| Crystal | Symmetry | System | Theory | Remark | Result |
|---|---|---|---|---|---|
| Hf₄C₃Cl₂ | P3̄m1, no. 164 | - | r2SCAN | - | formation energy -1.4 eV per atom |
| CaGd2ThAs4 | P2/c | - | r2SCAN+rVV10 | the magnetic order is undecided | magnetic moment 0.0 μB per atom |
| Sr2TiGeO6 | Fm-3m | (211) surface | r2SCAN | - | surface energy 1.2 J/m² |
| CoRhIrS4 | Imma | - | r2SCAN+rVV10 | - | density 6.79 g/cm³; energy above competing phases 4 meV/atom; cohesive energy 4.95 eV/atom |
| BaMgTe₂O₇ | Ama2, no. 40 | - | r2SCAN | - | electronic permittivity by r2SCAN 3.80 |
| CaZn₂As₂ | P3̄m1, no. 164 | temperature: 600, bands: hse06, doping: 19 | Boltzmann transport at a constant relaxation time (r2SCAN's bands fitted to HSE06's, with spin-orbit coupling) | - | Seebeck coefficient with 10¹⁹ electrons per cm³ at 600 K from the bands alone -404 μV/K; conductivity mass with 10¹⁹ electrons per cm³ at 600 K 0.27 mₑ; complexity factor with 10¹⁹ electrons per cm³ at 600 K 8.9; peak power factor with electrons at 600 K for 10 fs 54.8 μW/(cm K²); peak power factor with electrons at 600 K for 10 fs along the best axis 77.7 μW/(cm K²); ratio of the best axis's peak power factor with electrons at 600 K to the worst axis's at that doping 8.5 |
| Ba₂Ge₂Te₅ | Pna2₁, no. 33 | - | HSE06 | - | complexity factor of the electrons in HSE06 1.5; electron mass in HSE06, in the lightest direction 0.30 mₑ; electron mass in HSE06, in the heaviest direction 0.94 mₑ; least vertical distance from the electrons' band to the next, near its edge, in HSE06 0.01 eV; assured complexity factor of the electrons in HSE06 1.5; assured density-of-states mass of the electrons in HSE06 0.70 mₑ |
| ZnCo₃S₄ | P4̄m2, no. 115 | - | Boltzmann equation in r2SCAN | without scattering by spins | ratio of the best direction's lattice thermal conductivity to the worst's at 300 K by the Boltzmann equation in r2SCAN 1.17; lattice thermal conductivity in its worst direction at 300 K by the Boltzmann equation in r2SCAN 35.96 W/(m K); mean lattice thermal conductivity in r2SCAN at 300 K 39.9 W/(m K) |